DFT results

## CsHSe [Pm]
HSE results
calculated bandgap energy: 3.44 eV